Simulation summary

Mg14CdMnO16 (P4/mmm); r2SCAN+U; magnetic moment 0.00 Bohr magnetons per atom
BCo$_6$Zr$_2$ (Fm$\bar{3}$m); DFT-r2SCAN; mean atomic volume 11.8 Å^3/atom
B$_8$Ta$_3$ (P6/mmm); DFT-r2SCAN; heat of formation -0.58 eV/atom
CuO (P42/mmc), temperature: 300, mass of: O, mass: 63.5; Boltzmann equation in r2SCAN+U, with O's mass set to 63.5; mean fractional linewidth ⟨Γ/ω⟩ at T = 300 K from the phonon BTE (r2SCAN+U, one element assigned a different mass) 0.78 %; fraction of κ$_L$ due to wave-like tunneling at 300 K from the r2SCAN+U Boltzmann transport equation with one element's atomic mass altered 0.79 %; ratio of four-phonon to total scattering for heat-transporting modes at T = 300 K in an r2SCAN+U BTE calculation with the mass of one atomic species altered 8.9 %; mean free path Λ$_{50}$ at which the normalised cumulative κ$_{lat}$ reaches 0.5 (r²SCAN+U BTE, one element's mass modified, T = 300 K) 58.8 nm
O$_6$Sn$_2$Th(120) surface (Pca2$_1$); DFT-r2SCAN; surface energy σ 1.46 J/m2
CuTe$_5$ (C2/m); rev-vdW-DF2; D$_{calc}$ 6.88 g/cc; formation energy with respect to competing phases 37 meV/atom; DOS at the Fermi level 0.50 per eV per atom
CsNdO$_2$ (P6$_3$/mmc), carriers: electrons; PBEsol, with HSE06's band energies; acoustic phonon contribution to electron resistivity (to the nearest 5%) 0.00 %; DOS effective mass m*$_d$ of electrons with HSE06 band energies 1.18 m_e
GeO$_5$Sr$_3$ (P4/ncc); DFT-r2SCAN; heat of formation -2.79 eV/atom
AgB$_2$CuS$_4$ (I$\bar{4}$); DFT-HSE06; heat of formation -0.36 eV/atom
Tl2SiTe3 (P-1); r2SCAN+rVV10; shear modulus μ 6 GPa; elastic modulus (E) 15 GPa
ZnMoN2 (P63mc), temperature: 300, grain: 20; Boltzmann equation in r2SCAN; average κ$_L$ at 300 K (BTE, r2SCAN) 18.70 W m-1 K-1; minimum over directions of the lattice thermal conductivity κ$_l$ at 300 K from r2SCAN Boltzmann transport 12.09 W m-1 K-1; ratio of largest to smallest principal lattice thermal conductivity at 300 K from the phonon Boltzmann equation at the r²SCAN level 1.82; ⟨Γ/ω⟩ (phonon BTE, r2SCAN, 300 K) 1.30 %; wave-like tunneling fraction of the lattice thermal conductivity at 300 K from the Boltzmann transport equation with r2SCAN 1.00 %; average lattice thermal conductivity at 300 K for a grain size of 20 nm (r2SCAN) 7.3 W m-1 K-1
CHfNTa (P4/mmm); DFT-r2SCAN; D$_{calc}$ 14.08 g/cc; energy of cohesion 7.92 eV/atom; DOS at the Fermi level 0.31 per eV per atom